Q: What does r²SCAN with spin–orbit coupling give for electrons in In₃AgSe₅ in P1?
A: The Seebeck coefficient α for a doping density of 1e+18/cm³ at 600 K is -321 μV K⁻¹, the Seebeck coefficient α for a doping density of 1e+19/cm³ at 600 K is -146 μV K⁻¹ and the Seebeck coefficient α for a doping density of 1e+20/cm³ at 600 K is -48 μV K⁻¹.

Task: estimate the r²SCAN with spin–orbit coupling result for holes in NbCa₂O₃N in Cmc2₁ (remark: The holes are so heavy that they may hop rather than move in bands, which the calculation assumes).
Answer: Seebeck coefficient α for a doping density of 1e+18/cm³ at 600 K 859 μV K⁻¹, Seebeck coefficient α for a doping density of 1e+19/cm³ at 600 K 661 μV K⁻¹, Seebeck coefficient α for a doping density of 1e+20/cm³ at 600 K 463 μV K⁻¹ and Seebeck coefficient α for a doping density of 1e+21/cm³ at 600 K 266 μV K⁻¹

Q: What does HSE06 with spin–orbit coupling give for holes in α-Al2O3 in R-3c?
A: The Seebeck coefficient α for a doping density of 1e+18/cm³ at 600 K is 831 μV K⁻¹, the Seebeck coefficient α for a doping density of 1e+19/cm³ at 600 K is 633 μV K⁻¹, the Seebeck coefficient α for a doping density of 1e+20/cm³ at 600 K is 435 μV K⁻¹ and the Seebeck coefficient α for a doping density of 1e+21/cm³ at 600 K is 242 μV K⁻¹.

Q: What does HSE06 with spin–orbit coupling give for holes in LaP₂ in Cc?
A: The Seebeck coefficient α for a doping density of 1e+18/cm³ at 600 K is 577 μV K⁻¹, the Seebeck coefficient α for a doping density of 1e+19/cm³ at 600 K is 381 μV K⁻¹, the Seebeck coefficient α for a doping density of 1e+20/cm³ at 600 K is 200 μV K⁻¹ and the Seebeck coefficient α for a doping density of 1e+21/cm³ at 600 K is 73 μV K⁻¹.

Q: What does r²SCAN with spin–orbit coupling give for electrons in ordered Mg₀.₈Zn₀.₂O in C2/m?
A: The Seebeck coefficient α for a doping density of 1e+18/cm³ at 600 K is -450 μV K⁻¹, the Seebeck coefficient α for a doping density of 1e+19/cm³ at 600 K is -256 μV K⁻¹ and the Seebeck coefficient α for a doping density of 1e+20/cm³ at 600 K is -95 μV K⁻¹.

Q: What does HSE06 with spin–orbit coupling give for holes in K3NaP2O6F2 in P-3m1?
A: The Seebeck coefficient α for a doping density of 1e+18/cm³ at 600 K is 741 μV K⁻¹, the Seebeck coefficient α for a doping density of 1e+19/cm³ at 600 K is 543 μV K⁻¹, the Seebeck coefficient α for a doping density of 1e+20/cm³ at 600 K is 345 μV K⁻¹ and the Seebeck coefficient α for a doping density of 1e+21/cm³ at 600 K is 157 μV K⁻¹.

Q: What does HSE06 with spin–orbit coupling give for holes in Ta₃NaN₅ in Cmcm?
A: The Seebeck coefficient α for a doping density of 1e+18/cm³ at 600 K is 8 μV K⁻¹, the Seebeck coefficient α for a doping density of 1e+19/cm³ at 600 K is 8 μV K⁻¹, the Seebeck coefficient α for a doping density of 1e+20/cm³ at 600 K is 7 μV K⁻¹ and the Seebeck coefficient α for a doping density of 1e+21/cm³ at 600 K is 1 μV K⁻¹.

Q: What does r²SCAN with spin–orbit coupling give for holes in Ag2CdSiS4 in Pmn21?
A: The Seebeck coefficient α for a doping density of 1e+18/cm³ at 600 K is 628 μV K⁻¹, the Seebeck coefficient α for a doping density of 1e+19/cm³ at 600 K is 430 μV K⁻¹, the Seebeck coefficient α for a doping density of 1e+20/cm³ at 600 K is 242 μV K⁻¹ and the Seebeck coefficient α for a doping density of 1e+21/cm³ at 600 K is 98 μV K⁻¹.

Task: estimate the r²SCAN with spin–orbit coupling result for holes in Al₂Fe₃Si₄ in Cmcm (remark: The undoped crystal's own electrons and holes change the coefficient by 10 μV/K or more up to 10²¹ per cm³ at 300 K, up to 10²¹ at 600 K and up to 10²¹ at 900 K, and the second set's often at heavier doping and lower temperature too. Those values hang on the overlap, and on giving electrons and holes the same relaxation time).
Answer: Seebeck coefficient α for a doping density of 1e+18/cm³ at 600 K 2 μV K⁻¹, Seebeck coefficient α for a doping density of 1e+19/cm³ at 600 K 2 μV K⁻¹, Seebeck coefficient α for a doping density of 1e+20/cm³ at 600 K 2 μV K⁻¹ and Seebeck coefficient α for a doping density of 1e+21/cm³ at 600 K 1 μV K⁻¹

Task: estimate the HSE06 with spin–orbit coupling result for holes in CsMgI3 in P63/mmc.
Answer: Seebeck coefficient α for a doping density of 1e+18/cm³ at 600 K 718 μV K⁻¹, Seebeck coefficient α for a doping density of 1e+19/cm³ at 600 K 520 μV K⁻¹, Seebeck coefficient α for a doping density of 1e+20/cm³ at 600 K 326 μV K⁻¹ and Seebeck coefficient α for a doping density of 1e+21/cm³ at 600 K 157 μV K⁻¹

Q: What does HSE06 with spin–orbit coupling give for electrons in SnGe3O8 in Immm?
A: The Seebeck coefficient α for a doping density of 1e+18/cm³ at 600 K is -409 μV K⁻¹, the Seebeck coefficient α for a doping density of 1e+19/cm³ at 600 K is -218 μV K⁻¹ and the Seebeck coefficient α for a doping density of 1e+20/cm³ at 600 K is -73 μV K⁻¹.

Q: What does HSE06 with spin–orbit coupling give for holes in AgAsSe3F6 in C2/m?
A: The Seebeck coefficient α for a doping density of 1e+18/cm³ at 600 K is 730 μV K⁻¹, the Seebeck coefficient α for a doping density of 1e+19/cm³ at 600 K is 532 μV K⁻¹, the Seebeck coefficient α for a doping density of 1e+20/cm³ at 600 K is 334 μV K⁻¹ and the Seebeck coefficient α for a doping density of 1e+21/cm³ at 600 K is 140 μV K⁻¹.

Q: What does HSE06 with spin–orbit coupling give for electrons in β-Ag₂Se?
A: The Seebeck coefficient α for a doping density of 1e+18/cm³ at 600 K is -47 μV K⁻¹, the Seebeck coefficient α for a doping density of 1e+19/cm³ at 600 K is -59 μV K⁻¹ and the Seebeck coefficient α for a doping density of 1e+20/cm³ at 600 K is -40 μV K⁻¹.

Q: What does HSE06 with spin–orbit coupling give for electrons in AlZnBS₄ in I4̄?
A: The Seebeck coefficient α for a doping density of 1e+18/cm³ at 600 K is -532 μV K⁻¹, the Seebeck coefficient α for a doping density of 1e+19/cm³ at 600 K is -339 μV K⁻¹, the Seebeck coefficient α for a doping density of 1e+20/cm³ at 600 K is -183 μV K⁻¹ and the Seebeck coefficient α for a doping density of 1e+21/cm³ at 600 K is -83 μV K⁻¹.

Task: estimate the r²SCAN with spin–orbit coupling result for holes in HgAs2O6 in P-31m.
Answer: Seebeck coefficient α for a doping density of 1e+18/cm³ at 600 K 802 μV K⁻¹, Seebeck coefficient α for a doping density of 1e+19/cm³ at 600 K 604 μV K⁻¹, Seebeck coefficient α for a doping density of 1e+20/cm³ at 600 K 405 μV K⁻¹ and Seebeck coefficient α for a doping density of 1e+21/cm³ at 600 K 206 μV K⁻¹

Q: What does r²SCAN with spin–orbit coupling give for electrons in AlLiNa₂F₆ in P2₁/c?
A: The Seebeck coefficient α for a doping density of 1e+18/cm³ at 600 K is -516 μV K⁻¹, the Seebeck coefficient α for a doping density of 1e+19/cm³ at 600 K is -319 μV K⁻¹ and the Seebeck coefficient α for a doping density of 1e+20/cm³ at 600 K is -140 μV K⁻¹.

Q: What does r²SCAN with spin–orbit coupling give for holes in monoclinic GeAs (remark: The undoped crystal's own electrons and holes change the coefficient by 10 μV/K or more up to 10¹⁹ per cm³ at 900 K, and the second set's often at heavier doping and lower temperature too. Those values hang on the gap, and on giving electrons and holes the same relaxation time. r2SCAN usually makes a gap too narrow. HSE06 gives these bands a gap of 0.93 eV)?
A: The Seebeck coefficient α for a doping density of 1e+18/cm³ at 600 K is 547 μV K⁻¹, the Seebeck coefficient α for a doping density of 1e+19/cm³ at 600 K is 357 μV K⁻¹, the Seebeck coefficient α for a doping density of 1e+20/cm³ at 600 K is 167 μV K⁻¹ and the Seebeck coefficient α for a doping density of 1e+21/cm³ at 600 K is 43 μV K⁻¹.

Q: What does HSE06 with spin–orbit coupling give for electrons in SnSrF₆ in Fm3̄m?
A: The Seebeck coefficient α for a doping density of 1e+18/cm³ at 600 K is -534 μV K⁻¹, the Seebeck coefficient α for a doping density of 1e+19/cm³ at 600 K is -337 μV K⁻¹, the Seebeck coefficient α for a doping density of 1e+20/cm³ at 600 K is -155 μV K⁻¹ and the Seebeck coefficient α for a doping density of 1e+21/cm³ at 600 K is -42 μV K⁻¹.

Q: What does HSE06 with spin–orbit coupling give for electrons in stibnite Sb₂S₃?
A: The Seebeck coefficient α for a doping density of 1e+18/cm³ at 600 K is -601 μV K⁻¹, the Seebeck coefficient α for a doping density of 1e+19/cm³ at 600 K is -403 μV K⁻¹, the Seebeck coefficient α for a doping density of 1e+20/cm³ at 600 K is -208 μV K⁻¹ and the Seebeck coefficient α for a doping density of 1e+21/cm³ at 600 K is -43 μV K⁻¹.

Task: estimate the r²SCAN with spin–orbit coupling result for electrons in Ga₂TeSe₂ in I4₁md.
Answer: Seebeck coefficient α for a doping density of 1e+18/cm³ at 600 K -612 μV K⁻¹, Seebeck coefficient α for a doping density of 1e+19/cm³ at 600 K -415 μV K⁻¹, Seebeck coefficient α for a doping density of 1e+20/cm³ at 600 K -228 μV K⁻¹ and Seebeck coefficient α for a doping density of 1e+21/cm³ at 600 K -80 μV K⁻¹

Task: estimate the r²SCAN with spin–orbit coupling result for electrons in ordered Cd₀.₅Zn₀.₅Te in I4̄2d.
Answer: Seebeck coefficient α for a doping density of 1e+18/cm³ at 600 K -295 μV K⁻¹ and Seebeck coefficient α for a doping density of 1e+19/cm³ at 600 K -126 μV K⁻¹

Q: What does HSE06 with spin–orbit coupling give for holes in AlAgCaF₆ in P3̄1c (remark: The holes are so heavy that they may hop rather than move in bands, which the calculation assumes)?
A: The Seebeck coefficient α for a doping density of 1e+18/cm³ at 600 K is 852 μV K⁻¹, the Seebeck coefficient α for a doping density of 1e+19/cm³ at 600 K is 653 μV K⁻¹, the Seebeck coefficient α for a doping density of 1e+20/cm³ at 600 K is 455 μV K⁻¹ and the Seebeck coefficient α for a doping density of 1e+21/cm³ at 600 K is 255 μV K⁻¹.

Task: estimate the r²SCAN with spin–orbit coupling result for holes in AlMg₃CaNa₃F₁₄ in R3̄m (remark: The holes are so heavy that they may hop rather than move in bands, which the calculation assumes).
Answer: Seebeck coefficient α for a doping density of 1e+18/cm³ at 600 K 878 μV K⁻¹, Seebeck coefficient α for a doping density of 1e+19/cm³ at 600 K 680 μV K⁻¹, Seebeck coefficient α for a doping density of 1e+20/cm³ at 600 K 482 μV K⁻¹ and Seebeck coefficient α for a doping density of 1e+21/cm³ at 600 K 285 μV K⁻¹

Task: estimate the HSE06 with spin–orbit coupling result for holes in PbZrF6 in Cmme.
Answer: Seebeck coefficient α for a doping density of 1e+18/cm³ at 600 K 692 μV K⁻¹, Seebeck coefficient α for a doping density of 1e+19/cm³ at 600 K 494 μV K⁻¹, Seebeck coefficient α for a doping density of 1e+20/cm³ at 600 K 301 μV K⁻¹ and Seebeck coefficient α for a doping density of 1e+21/cm³ at 600 K 132 μV K⁻¹